First-principles data

compound, case, method, remark, "forward barrier Ea,fwd, referenced to the adsorbed reactant [eV]", energy of the activated complex relative to the reactant in the gas phase [eV]
Rh(CH2CHCH2)(CO)2* dissociation into Rh(CO)2* and CH2CHCH2* on Rh(211) with 7.5 preadsorbed NH per nm², simulation cell of 1.07 nm² in the surface plane, optB88-vdW//rev-vdW-DF2, "the same calculation in rev-vdW-DF2 missed its lab check on clean surfaces' barriers; the layer rearranges into a higher form than its reference, and a lower one may exist", 0.42, -1.73